Simulation summary

[ωB97M-V//ωB97X-D3(BJ)] the gas-phase dissociation Fe(CO)4(SMe2)⁺ → Fe(CO)4⁺ + Me2S (remark: not checked against measurements; far from the other functionals; the double hybrid and the other functionals disagree; a ground state's spin is unsure): dissociation energy at 0 K = 1.56 eV
[rev-vdW-DF2] adlayer of 1,5-cyclooctadiene on the Ru(0001) surface, 1.59 nm² cell, cod: 1,5-cyclooctadiene (remark: not checked against measurements; lies above a mixture of thinner and denser layers in rev-vdW-DF2): mean adsorption energy per adsorbate (negative if bound) (2.5 per nm²) = -1.80 eV
[DFT (r2SCAN)] hydrogen segregated at the Mo(001)∥TiN(001) coincidence interface, areal solute density 1/0.79 nm⁻², commensurate 8:9 surface cells, θ = 45°, ε(TiN) = -0.7%, -0.7% (remark: this method missed its lab check; an idealized interface, with no sites tried inside the TiN): Rice-Wang change in the work of separation per solute atom (negative if embrittling) (solute on the TiN fracture surface) = 0.32 eV, change in the work of separation per area (solute on the TiN fracture surface) = 0.06 J/m²
[r2SCAN+rVV10] wurtzite-structure Al₀.₇₅Sc₀.₂₅N with 12.5% of its cation sites occupied by Lu, zero stress, single Al₃₀Sc₁₂Lu₆N₄₈ SQS, lowest-energy unconstrained switching path found, 48 f.u. reversed: volume per cation site (at the transition state) = 23.83 Å³, c/a ratio (at the transition state) = 1.474, calculated band gap (at the transition state) = 2.79 eV
[harmonic transition-state theory on rev-vdW-DF2] COOH* ⟶ CO₂* + H* dissociation on the mixed Ru/Si-terminated (110) facet of RuSi (CsCl type) (remark: this method missed its lab check on barriers): log10 of the forward rate constant in s⁻¹ (200 °C) = 3.7, log10 of the forward rate constant in s⁻¹ (300 °C) = 5.3, log10 of the forward rate constant in s⁻¹ (400 °C) = 6.5, log10 of the backward rate constant in s⁻¹ (300 °C, per site at unit coverages) = 2.3
[r2SCAN ΔSCF on HSE06 geometries] Al-doped HfO₂/SiO₂ bilayer on the Si(001) substrate, Hf atom (bonded to 8 O at 2.07 to 2.50 Å; 4.8 Å into the amorphous HfO2 from the SiO2/HfO2 interface nearest the channel's lower face) in a stack (remark: atoms' shifts narrowly missed their lab check; one small model of the interface; a final state kept from drawing electrons into an empty level; the frozen core made Hf's shifts 21% too large in test molecules): core-level Hf 4f binding-energy shift (relative to the mean line inside the amorphous HfO2) = 0.20 eV
[PBEsol on r2SCAN+rVV10 geometries] unsupported 5-cation-layer (111) slab cleaved from ferroelectric o-ZrO₂ (Pca21), polarization along c, HF adsorbed on both sides, 4 per side per 46 Å² surface cell (remark: not checked against measurements; some molecules are loosely bound and turn easily; sensitive to the arrangement of H): vacuum level at the polarization's positive face minus that at its negative face = -2.09 eV
[DFT (r2SCAN)] Pd substituting for Ta in amorphous Ta₃₆Si₁₄N₅₀, average over sites (remark: not checked against measurements; a learned potential made the glass; the glass settled further at some sites; only 1 site gave a value): substitution energy (against bulk Pd and bulk Ta) = 1.22 eV
[DFT (LDA)] Hf₀.₅Zr₀.₅O₂ with the monoclinic P21/c structure, Zn acceptors on 3.12% of the cation sublattice, O-site vacancies (1.56%) providing charge compensation, epitaxially strained to the (001) plane of the polar phase at -2% biaxial strain, in its own lowest-energy orientation, single Zr₁₆Hf₁₅ZnO₆₃ SQS (remark: not checked against measurements): shortest edge of the pseudocubic cell = 4.895 Å, middle edge of the pseudocubic cell = 5.086 Å, longest edge of the pseudocubic cell = 5.313 Å
[DFT-PBEsol] IrAl (space group Pm3̄m, #221), randomly distributed Cu_Al substitutional defects, 6.1 defects per 100 lattice sites, i.e. 12% of the Al sublattice: density of states at the Fermi level = 0.17 states/(eV atom)
[r2SCAN+rVV10] a 5-layer stack of BN in Ab Bc Ca Ac Ca stacking, sites lettered from the bottom, anions in capitals (remark: not checked against measurements): mean electrostatic potential at layer 2's atoms minus layer 1's (from the bottom) = 143.1 mV, electron transfer upward from layer 1 to layer 2 = -3.27 ×10¹² cm⁻², mean electrostatic potential at layer 3's atoms minus layer 2's (from the bottom) = 125.2 mV, electron transfer upward from layer 2 to layer 3 = -3.23 ×10¹² cm⁻², mean electrostatic potential at layer 4's atoms minus layer 3's (from the bottom) = 1.8 mV, electron transfer upward from layer 3 to layer 4 = 0.01 ×10¹² cm⁻²
[DFT (r2SCAN)] amorphous In-Ga-Zn oxide (In:Ga:Zn = 1:1:4), O atom (neighbours Ga at 1.84 Å (which has 3 O), Ga at 1.89 Å (4 O), In at 2.14 Å (2 O); 3.08 Å from the defect) at an O vacancy holding one H (charge -1; as H on metal; the missing O was bonded to 1 Ga and 2 Zn; nearest metals Ga at 1.9 Å, Zn at 2.0 Å, Zn at 2.5 Å, Zn at 3.5 Å and Zn at 3.6 Å) (remark: not checked against measurements; a learned potential made the glass; metals trap two of the electrons, and in HSE06 such forms are almost never as stable as charge +1; includes a lasting rearrangement of the glass; without the cell's charged background, about 0.2 eV higher per unit of positive charge; with the core hole its sign may differ): initial-state O 1s binding-energy shift (relative to its element's mean in the defect-free film) = 0.33 eV, initial-state O 1s binding-energy shift (relative to the same atom without the defect) = 0.44 eV
[optB88-vdW//rev-vdW-DF2] Ni(CO)₃* → Ni(CO)₂* + CO* on the Ni/Si-terminated NiSi(010) surface (b < a < c) (remark: the same calculation in rev-vdW-DF2 missed its lab check): activation barrier from the adsorbed reactant = 0.10 eV
[transition-state theory on ωB97M-V//PBE0-D3(BJ)] gas-phase reaction In(NEtMe)3 → In(NHMe)(NEtMe)2 + C2H4 (remark: not checked against measurements): log10 of the high-pressure rate constant in s⁻¹ (200 °C) = -15.9, log10 of the high-pressure rate constant in s⁻¹ (300 °C) = -10.8, log10 of the high-pressure rate constant in s⁻¹ (400 °C) = -7.2
[B3LYP-D4/C-PCM] HF₂⁻ attack on a SiH₂(GeH₃)-GeH₃ cluster representing SiGe with Si–Ge bond rupture in aqueous medium, associative pathway, 3 additional explicit waters, etchant concentration 1 mol/L (remark: this method missed its lab check; rough, as its top isn't a saddle; ωB97M-V's barriers for Ge and SiGe are far above those from measured etch rates): Gibbs energy rise at 25 °C (between the two points that set ωB97M-V's barrier) = 100.7 kJ/mol
[RPBE//rev-vdW-DF2] Al(CH₃)₃* + CuI* -> Al(CH₃)₃I* + Cu* on Al-terminated θ-CuAl₂ (001) (remark: only an estimate, as no saddle converged; further bonds break past the saddle): activation barrier from the separately adsorbed reactants = 0.88 eV
[RPBE on r2SCAN geometries] copper (Cu) (space group Fm3̄m, #225), Cu-site Ge at the energy barrier top for 1/6[112̄] shear on (111) (remark: not checked against measurements): segregation energy (on the site nearest the fault plane, negative if bound) = -0.073 eV
[HSE06 ΔSCF on r2SCAN geometries] InGaZnO₄ (amorphous, low density, 5.53 g/cm³), O atom (neighbours Ga at 1.88 Å (which has 4 O), In at 2.12 Å (5 O), In at 2.20 Å (6 O); 3.09 Å from the defect) at an O vacancy holding one H (charge -1; as H on metal; the missing O was bonded to 1 In and 2 Ga; nearest metals Ga at 1.6 Å, In at 2.3 Å, Ga at 2.6 Å, Zn at 3.5 Å and Ga at 3.5 Å) (remark: not checked against measurements; a learned potential made the glass; metals trap two of the electrons, and in HSE06 such forms are almost never as stable as charge +1; includes a lasting rearrangement of the glass; without the cell's charged background, about 0.2 eV higher per unit of positive charge): core-level O 1s binding-energy shift (relative to its element's mean in the defect-free film) = -0.09 eV
[HSE06-D3//r2SCAN+rVV10] SO₂ adsorbed on α-quartz SiO₂(0001) with 9.7 × 10¹⁴ geminal silanols per cm², adsorbed without dissociation, 0.70/nm² (remark: the same calculation in r2SCAN+rVV10 missed its lab check): adsorption energy (negative if bound) = -0.35 eV
[rev-vdW-DF2] sublimation Cu2(iPr-guan)2(s) → Cu2(iPr-guan)2(g), crystal type: molecular, space group: C2221, formula units per primitive cell: 2 (remark: this method missed its lab check on differences between like compounds; this functional's sublimation energies depend on the pseudopotentials): static sublimation energy (no vibrations) = 128.2 kJ/mol, sublimation enthalpy at 298 K = 124.7 kJ/mol, energy to separate the crystal into unrelaxed molecules = 135.1 kJ/mol, energy change of a free molecule on relaxing from its shape in the crystal = -6.9 kJ/mol
[rev-vdW-DF2 on r2SCAN+rVV10 geometries] single Nb atom on free-standing monolayer 1H-WSe₂ with a single W vacancy (remark: not checked against measurements; leaving the opening costs more): barrier to pass through the sheet from its deepest site = 7.83 eV
[rev-vdW-DF2] CH₃N(CH₂)CHCH(CH₃)O adsorbate on NiSi₂(111), Si-terminated (remark: this method missed its lab check): formation energy (against CH4(g), NH3(g), H2O(g) and H2(g)) = 3.55 eV
[PBEsol on r2SCAN geometries] W(001)/orthorhombic Hf₀.₅Zr₀.₅O₂/W(001) stack with 6.0 extra O atoms per nm², interstitial H (0.4 Å outside the electrode's outer plane that the polarization points towards; nearest its centre are H at 0.0 Å, W at 1.9 Å and W at 1.9 Å) in a stack (remark: atoms' shifts narrowly missed their lab check; one small model of the interface; the stack has a lower, rebuilt form): initial-state O 1s binding-energy shift caused by the defect (one atom 4.1 Å from the defect's centre) = -0.01 eV
[DFT (LDA)] antipolar orthorhombic (Pbca) ZrO2 with Ge on 12.5% of the cation sites, with the dopants clustered on neighbouring sites, unstrained Zr₂₈Ge₄O₆₄ supercell (remark: not checked against measurements): calculated band gap (counting any defect levels) = 3.33 eV
[r2SCAN-D4//ωB97X-D3(BJ)] ionizing collision of an electron with a free MoHF₅ molecule producing MoHF₄ + F⁺ + 2e (remark: not checked against measurements): thermochemical threshold energy at 0 K = 21.33 eV
[r2SCAN on r2SCAN+rVV10 geometries] hydroxylated monoclinic HfO2(001), with 7.6 bridging OH per nm², surface O atom (bonded to H and 2 Hf; accepting an H bond from O, donating an H bond to O; 0.2 Å below the adsorbate-free surface's top heavy atom) beside reacted acetylacetone (enol) (split into C5H7O2 (on Hf) and H (on O)), coverage 0.95 per nm² (remark: other products may be lower): Bader charge of O (ground state) = -1.36 e, Bader charge of O (with the core hole, counting its charge) = -0.86 e
[r2SCAN-D4//PBE0-D3(BJ)] gas-phase reaction Si(OH)(OtBu)3 + H2O → Si(OH)2(OtBu)2 + tBuOH (remark: not checked against measurements): reaction enthalpy at 298 K = 4.2 kJ/mol
[r2SCAN+rVV10] adsorbed Mo2 cluster on the basal plane of monolayer 1T-PtSe₂, not reacted with the substrate (remark: this method missed its lab check; rests on an intact structure that is metastable against reacting with the surface): energy of the heaped or upright form less the flat-lying form = 0.38 eV
[DFT (r2SCAN)] amorphous In-Ga-Zn oxide (In:Ga:Zn = 5:1:3), In atom (with a share of the trapped electrons; neighbours O at 2.20, 2.22, 2.23 and 2.25 Å; nearest metal In at 2.91 Å; 1.82 Å from the defect) at an O vacancy holding one H (charge -1; as H on metal; the missing O was bonded to 2 In, 1 Ga and 1 Zn; nearest metals In at 1.8 Å, In at 1.9 Å, In at 2.7 Å, In at 3.3 Å and Ga at 3.6 Å) (remark: such values missed their lab check, which had only other elements; a learned potential made the glass; it may ionize in a larger cell; metals trap two of the electrons, and in HSE06 such forms are almost never as stable as charge +1): quadrupole coupling C_Q of ¹¹⁵In = 237 MHz, field-gradient asymmetry η = 0.65
[r2SCAN+rVV10] clean germanium (100) surface with buckled dimers in a p(2×2) arrangement, etch step COF2(g) → COF (on 1 Ge) + F (on 1 Ge) (COF2 breaking its C-F bond), periodic slab with a lateral area of 1.28 nm²: F-C distance at the transition state (a bond that the reaction breaks) = 1.64 Å, lower bound on the transition state's imaginary frequency = 252 cm-1
[DFT (r2SCAN)] sapphire (alumina), substitutional Ni on the Al site, minimum-energy configuration at every charge state (remark: the supercell may bias an open shell's anisotropy; not checked against measurements): lowest principal value of the elastic dipole (positive if it expands the crystal) (charge -1, Fermi level at the valence band top) = 1.4 eV, middle principal value of the elastic dipole (positive if it expands the crystal) (charge -1, Fermi level at the valence band top) = 10.3 eV, highest principal value of the elastic dipole (positive if it expands the crystal) (charge -1, Fermi level at the valence band top) = 10.3 eV
[scalar-relativistic PBE0] free pair of neutral chlorine and selenium atoms, lowest-energy electronic solution found, head-on encounter, energy as E_CM (remark: not checked against measurements): distance of closest approach (at 1000 eV) = 0.521 Å, distance of closest approach (at 3000 eV) = 0.3461 Å